Relaxed structures from a DFT study of one Ga atom on free-standing monolayer 1H-WSe2 with two neighbouring Se vacancies in the upper face

They can include metastable forms and reference structures, such as a clean host or a free molecule. Learned potentials proposed many of the starting structures, and made any amorphous part.

A slab (GaSe52W27, net moment 1 μB), relaxed in r2SCAN+rVV10:
80
Lattice="14.8463 8.5715 0 -14.8463 8.5715 0 0 0 17" pbc="T T F"
Se 0.878 15.66 6.66
Se -2.496 4.341 6.937
Se 0.821 4.299 6.947
Se -10.717 7.158 6.907
Se -12.345 9.967 6.901
Se -0.812 12.836 6.911
Se 2.47 12.822 6.891
Se -2.44 15.729 6.94
Se -0.853 1.387 7.021
Se -5.781 4.292 6.99
Se 4.121 4.277 7.008
Se 7.426 4.299 7.012
Se -0.828 7.15 6.993
Se 2.482 7.133 6.996
Se 5.785 7.136 7.017
Se -7.428 7.156 6.977
Se -4.138 7.17 6.99
Se 9.106 7.16 7.025
Se -9.07 10.014 6.985
Se -5.78 10.017 7.001
Se -2.479 10.007 6.98
Se 0.826 9.983 6.967
Se 4.128 9.98 6.983
Se 7.423 9.99 6.997
Se 10.707 10.007 6.981
Se 5.783 12.843 6.953
Se -4.127 12.863 6.979
W -12.499 7.996 8.482
W 0.841 13.909 8.475
W -0.601 16.452 8.508
W 0.862 2.356 8.553
W -2.545 2.485 8.635
W -7.445 5.249 8.638
W -0.852 5.223 8.637
W -4.13 5.263 8.647
W -9.097 8.102 8.628
W -10.745 10.912 8.643
W -0.808 10.963 8.624
W 2.464 10.96 8.619
W 5.765 10.955 8.645
W -2.436 13.825 8.599
W 4.092 13.815 8.566
W 2.455 5.225 8.656
W 5.771 5.231 8.68
W -5.791 8.107 8.658
W -2.481 8.114 8.654
W 0.832 8.097 8.652
W 4.123 8.092 8.669
W 7.436 8.101 8.678
W 10.792 8.119 8.665
W -7.432 10.96 8.668
W -4.113 10.969 8.656
W 9.064 10.954 8.657
W -5.752 13.815 8.67
Ga -0.928 1.23 10.081
Se -10.857 7.135 10.217
Se -12.477 9.845 10.235
Se -0.738 12.95 10.228
Se 2.413 12.951 10.218
Se 0.788 4.213 10.282
Se 4.095 4.247 10.32
Se -5.795 4.306 10.308
Se -2.488 4.325 10.336
Se 7.433 4.29 10.338
Se -7.464 7.147 10.31
Se -0.825 7.138 10.305
Se 2.465 7.13 10.327
Se 5.776 7.143 10.34
Se -4.135 7.164 10.32
Se 9.126 7.157 10.327
Se -9.101 9.983 10.317
Se -5.771 10.013 10.324
Se -2.451 10.03 10.314
Se 0.829 10.018 10.303
Se 4.104 10.025 10.311
Se 7.413 10.016 10.329
Se 10.735 10.021 10.332
Se -4.066 12.885 10.309
Se 5.722 12.885 10.279
Se -2.293 15.719 10.283

A slab (GaSe52W27, net moment 1 μB), relaxed in r2SCAN+rVV10:
80
Lattice="14.8463 8.5715 0 -14.8463 8.5715 0 0 0 17" pbc="T T F"
Se -0.866 1.477 6.341
Se 0.761 15.734 6.438
Se 12.374 7.17 6.549
Se 2.441 1.425 6.595
Se -2.503 4.302 6.591
Se 0.829 4.28 6.597
Se -10.737 7.17 6.601
Se 10.716 10.04 6.592
Se -0.804 12.884 6.632
Se 2.462 12.853 6.598
Se 5.78 12.86 6.649
Se -5.786 4.31 6.652
Se 4.117 4.272 6.693
Se 7.417 4.295 6.708
Se 2.472 7.14 6.677
Se 5.768 7.139 6.699
Se -7.437 7.175 6.68
Se -4.138 7.175 6.676
Se -0.834 7.173 6.651
Se 9.068 7.154 6.665
Se -9.102 10.025 6.698
Se -5.786 10.031 6.708
Se -2.482 10.033 6.684
Se 0.816 10.012 6.669
Se 4.12 9.997 6.676
Se 7.421 10.005 6.667
Se -4.111 12.887 6.686
W 14.053 8.264 8.074
W -2.367 2.34 8.168
W 0.661 2.293 8.156
W -12.516 8.002 8.18
W 0.891 13.941 8.21
W 4.05 2.356 8.34
W -4.125 5.24 8.31
W -0.834 5.217 8.261
W 2.447 5.213 8.326
W -7.433 5.255 8.325
W -9.123 8.106 8.33
W -2.476 8.114 8.337
W 0.817 8.1 8.331
W 7.435 8.111 8.344
W 10.78 8.139 8.261
W -0.815 10.994 8.327
W 2.465 10.983 8.32
W 5.773 10.964 8.331
W 9.091 10.974 8.308
W 4.094 13.833 8.273
W -2.418 13.896 8.294
W 5.758 5.235 8.368
W 9.088 5.267 8.351
W -5.786 8.113 8.356
W 4.112 8.098 8.352
W -7.447 10.965 8.374
W -4.117 10.989 8.36
Se 2.201 1.299 9.889
Se -2.426 4.193 9.908
Se 0.742 4.151 9.905
Se -10.865 7.149 9.929
Se 12.555 7.319 9.888
Se 10.854 10.029 9.907
Se -0.737 12.993 9.932
Se 2.445 12.952 9.948
Se -5.768 4.296 9.983
Se 4.07 4.257 10.012
Se 7.43 4.309 10.028
Se -4.117 7.135 9.999
Se -0.83 7.105 9.971
Se 2.447 7.121 10.001
Se -7.463 7.154 10
Se 5.775 7.158 10.017
Se 9.145 7.198 9.979
Se -9.143 9.994 10.012
Se -5.774 10.021 10.026
Se -2.455 10.034 10.007
Se 0.822 10.023 9.99
Se 4.111 10.028 9.997
Se 7.449 10.026 9.993
Se -4.059 12.934 9.993
Se 5.739 12.889 9.971
Ga 0.678 15.986 10.659

A slab (GaSe52W27, net moment 1 μB), relaxed in r2SCAN+rVV10:
80
Lattice="14.8463 8.5715 0 -14.8463 8.5715 0 0 0 17" pbc="T T F"
Se 0.852 15.662 6.343
Se -0.833 1.369 6.44
Se -2.444 15.709 6.55
Se -2.478 4.282 6.599
Se 0.847 4.266 6.602
Se -10.719 7.156 6.598
Se -0.813 7.153 6.649
Se -12.385 9.98 6.596
Se 10.763 10.011 6.633
Se -0.787 12.839 6.593
Se 2.48 12.831 6.592
Se -5.761 4.278 6.67
Se 4.137 4.254 6.697
Se -7.42 7.148 6.678
Se -4.122 7.147 6.677
Se 2.502 7.121 6.679
Se 5.801 7.123 6.707
Se 9.111 7.145 6.686
Se -9.082 10.007 6.693
Se -5.774 10.003 6.699
Se -2.465 10.002 6.667
Se 0.846 9.983 6.653
Se 4.151 9.978 6.677
Se 7.454 9.984 6.684
Se 5.801 12.84 6.651
Se -7.412 12.853 6.708
Se -4.111 12.854 6.665
W -0.657 16.616 8.076
W 0.679 2.31 8.181
W -2.321 2.378 8.211
W -12.524 8.005 8.157
W 0.849 13.929 8.17
W -7.417 5.235 8.332
W -4.096 5.22 8.32
W -0.814 5.207 8.274
W 2.465 5.196 8.33
W -9.102 8.09 8.327
W -2.458 8.095 8.331
W 0.841 8.084 8.325
W 10.831 8.107 8.294
W -10.773 10.908 8.34
W 5.795 10.948 8.338
W 9.12 10.947 8.328
W -4.099 10.961 8.344
W -0.791 10.963 8.308
W 2.481 10.957 8.31
W -2.401 13.843 8.261
W 4.107 13.819 8.262
W 5.779 5.218 8.374
W -5.771 8.089 8.352
W 4.14 8.082 8.356
W 7.465 8.089 8.36
W -7.427 10.946 8.368
W -5.735 13.814 8.351
Se -2.401 4.219 9.949
Se 0.766 4.167 9.93
Se -10.874 7.145 9.906
Se -12.612 9.836 9.889
Se 10.89 10.014 9.933
Se -0.728 12.963 9.908
Se 2.424 12.951 9.908
Se -2.227 15.789 9.889
Se 4.09 4.235 10.013
Se -5.748 4.278 9.991
Se -7.449 7.136 10.002
Se -4.1 7.124 9.998
Se -0.808 7.104 9.971
Se 2.471 7.109 10
Se 5.798 7.138 10.026
Se 9.177 7.167 9.993
Se -9.118 9.974 10.012
Se -5.754 10 10.017
Se -2.433 10.015 9.993
Se 0.843 10.006 9.983
Se 4.127 10.016 9.999
Se 7.468 10.006 10.007
Se -7.394 12.858 10.028
Se -4.034 12.898 9.979
Se 5.744 12.878 9.972
Ga -0.65 1.161 10.657

A slab (GaSe52W27, net moment 1 μB), relaxed in r2SCAN+rVV10:
80
Lattice="14.8463 8.5715 0 -14.8463 8.5715 0 0 0 17" pbc="T T F"
Ga 13.928 8.042 5.728
Se -0.883 1.502 7.556
Se 0.859 15.629 7.556
Se 2.457 1.419 7.796
Se -2.516 4.325 7.805
Se 0.839 4.28 7.826
Se 12.382 7.149 7.78
Se -10.72 7.159 7.825
Se 10.691 10.032 7.814
Se -0.813 12.815 7.814
Se 2.487 12.803 7.805
Se -5.793 4.298 7.892
Se 4.125 4.258 7.939
Se 2.485 7.124 7.917
Se 9.083 7.148 7.913
Se -7.435 7.162 7.917
Se -4.146 7.168 7.913
Se -0.832 7.162 7.881
Se -9.097 10.016 7.938
Se -2.489 10.005 7.912
Se 0.826 9.978 7.892
Se 4.134 9.969 7.914
Se 7.419 9.986 7.912
Se 5.786 12.842 7.881
Se -4.115 12.865 7.913
Se 7.424 4.287 7.959
Se 5.78 7.12 7.951
Se -5.791 10.018 7.951
W 14.218 8.21 9.214
W 0.657 2.272 9.37
W -2.396 2.373 9.374
W -12.55 8.005 9.37
W 0.857 13.883 9.374
W -4.127 5.234 9.543
W -0.837 5.206 9.486
W 10.805 8.156 9.494
W -0.809 10.963 9.544
W 2.469 10.953 9.543
W 9.09 10.961 9.544
W 4.09 13.816 9.486
W -2.38 13.852 9.494
W 4.037 2.331 9.57
W -7.438 5.244 9.564
W 2.45 5.199 9.563
W 5.762 5.219 9.619
W 9.108 5.259 9.593
W -9.119 8.095 9.562
W -5.789 8.1 9.598
W -2.476 8.097 9.571
W 0.822 8.081 9.564
W 4.12 8.081 9.598
W 7.448 8.096 9.593
W -7.446 10.953 9.618
W -4.112 10.974 9.593
W 5.774 10.951 9.571
Se 12.707 7.337 11.028
Se 2.148 1.24 11.107
Se 0.737 4.123 11.126
Se -2.425 4.19 11.14
Se -10.907 7.149 11.126
Se 10.875 10.031 11.139
Se 2.416 12.949 11.14
Se -0.722 12.975 11.139
Se -5.768 4.284 11.219
Se -7.472 7.141 11.241
Se -4.117 7.122 11.237
Se -0.827 7.087 11.202
Se 2.448 7.103 11.242
Se 9.185 7.194 11.218
Se -2.447 10.019 11.237
Se 0.825 10.006 11.219
Se 4.109 10.017 11.237
Se 7.453 10.015 11.237
Se -4.024 12.929 11.217
Se 5.724 12.884 11.202
Se 4.061 4.227 11.251
Se 7.444 4.298 11.272
Se 5.785 7.142 11.267
Se -9.155 9.976 11.251
Se -5.769 10.011 11.266

A slab (GaSe52W27, net moment 1 μB), relaxed in r2SCAN+rVV10:
80
Lattice="14.8463 8.5715 0 -14.8463 8.5715 0 0 0 17" pbc="T T F"
Ga -1.123 14.547 5.707
Se -0.881 1.451 7.605
Se 0.813 15.671 7.582
Se 2.444 1.415 7.83
Se -2.508 4.308 7.837
Se 0.83 4.274 7.848
Se -10.719 7.159 7.844
Se 12.424 7.196 7.837
Se 2.489 12.815 7.825
Se -5.786 4.294 7.917
Se 2.482 7.119 7.94
Se -7.431 7.161 7.936
Se -4.143 7.16 7.935
Se -0.833 7.157 7.907
Se 9.081 7.151 7.937
Se -2.491 10 7.933
Se 0.827 9.973 7.914
Se 4.131 9.972 7.936
Se 7.423 9.986 7.937
Se 10.704 10.028 7.857
Se -0.803 12.828 7.871
Se 5.793 12.841 7.901
Se -4.115 12.877 7.931
Se 4.119 4.253 7.963
Se 7.42 4.289 7.981
Se 5.776 7.12 7.973
Se -9.102 10.017 7.96
Se -5.789 10.02 7.971
W 14.229 8.219 9.291
W 0.643 2.281 9.405
W -2.377 2.366 9.415
W -12.544 7.99 9.398
W 0.883 13.911 9.404
W -0.836 5.205 9.516
W 10.789 8.148 9.535
W 4.097 13.817 9.506
W -2.399 13.867 9.527
W 4.033 2.327 9.596
W -7.433 5.243 9.585
W -4.122 5.228 9.57
W 2.445 5.194 9.587
W 5.757 5.218 9.641
W 9.103 5.262 9.617
W -9.116 8.094 9.581
W -5.785 8.099 9.617
W -2.478 8.096 9.593
W 0.822 8.08 9.587
W 4.116 8.081 9.619
W 7.443 8.094 9.616
W -0.81 10.945 9.573
W -7.448 10.953 9.638
W -4.108 10.98 9.612
W 2.463 10.96 9.564
W 5.774 10.952 9.592
W 9.091 10.961 9.573
Se -10.896 7.148 11.15
Se 12.682 7.333 11.081
Se -12.703 9.801 11.135
Se 0.737 4.127 11.16
Se -2.422 4.191 11.175
Se -5.768 4.285 11.245
Se -0.828 7.09 11.227
Se 0.827 10.004 11.244
Se 10.868 10.031 11.173
Se -4.03 12.93 11.243
Se 5.729 12.884 11.223
Se -0.719 12.974 11.152
Se 2.423 12.956 11.166
Se 4.058 4.224 11.275
Se 7.439 4.297 11.293
Se -7.468 7.142 11.26
Se -4.117 7.121 11.259
Se 2.447 7.101 11.264
Se 5.778 7.141 11.289
Se 9.169 7.19 11.251
Se -9.154 9.974 11.272
Se -5.768 10.012 11.283
Se -2.45 10.017 11.261
Se 4.106 10.02 11.256
Se 7.448 10.015 11.261

A slab (GaSe52W27, net moment 1 μB), relaxed in r2SCAN+rVV10:
80
Lattice="14.8463 8.5715 0 -14.8463 8.5715 0 0 0 17" pbc="T T F"
Ga 1.002 0.578 5.681
Se -0.905 1.438 7.605
Se 0.791 15.644 7.604
Se 12.405 7.164 7.827
Se 2.435 1.408 7.884
Se -5.793 4.295 7.939
Se -2.52 4.32 7.855
Se 0.824 4.28 7.862
Se -10.73 7.148 7.862
Se -0.838 7.169 7.925
Se 0.821 9.982 7.939
Se 10.705 10.025 7.881
Se -0.813 12.833 7.881
Se 2.479 12.804 7.855
Se 5.788 12.836 7.925
Se 4.124 4.261 7.984
Se 7.425 4.289 8.008
Se 2.481 7.121 7.963
Se 5.783 7.121 7.997
Se 9.094 7.148 7.965
Se -7.44 7.163 7.963
Se -4.15 7.171 7.958
Se -9.096 10.016 7.983
Se -5.789 10.023 7.997
Se -2.49 10.014 7.961
Se 4.133 9.967 7.958
Se 7.426 9.983 7.96
Se -4.111 12.876 7.965
W 14.191 8.195 9.295
W 0.603 2.3 9.421
W -2.374 2.383 9.436
W -12.554 7.947 9.421
W 0.875 13.9 9.436
W -0.843 5.214 9.53
W 4.092 13.81 9.53
W 4.049 2.34 9.623
W -7.44 5.242 9.608
W -4.13 5.236 9.589
W 2.442 5.19 9.605
W 9.105 5.259 9.646
W -9.133 8.094 9.605
W -5.792 8.103 9.642
W -2.481 8.103 9.617
W 0.818 8.082 9.608
W 4.12 8.079 9.642
W 7.451 8.095 9.642
W 10.817 8.143 9.55
W 5.775 10.947 9.616
W -4.113 10.98 9.642
W -0.81 10.966 9.596
W 2.468 10.951 9.589
W 9.09 10.962 9.596
W -2.388 13.871 9.55
W 5.758 5.22 9.664
W -7.449 10.952 9.664
Se 2.132 1.233 11.13
Se 12.691 7.33 11.111
Se 0.724 4.13 11.179
Se -2.428 4.201 11.192
Se -10.909 7.137 11.179
Se -0.832 7.093 11.248
Se 10.88 10.035 11.189
Se 2.423 12.944 11.192
Se 5.725 12.879 11.248
Se -0.718 12.979 11.189
Se 4.056 4.228 11.299
Se -5.771 4.287 11.267
Se 7.438 4.297 11.32
Se -7.478 7.143 11.281
Se -4.122 7.127 11.282
Se 2.445 7.099 11.282
Se 5.783 7.141 11.312
Se 9.182 7.193 11.27
Se -9.158 9.974 11.299
Se -5.772 10.012 11.312
Se -2.45 10.022 11.286
Se 0.825 10.005 11.267
Se 4.109 10.014 11.282
Se 7.452 10.014 11.286
Se -4.028 12.93 11.27
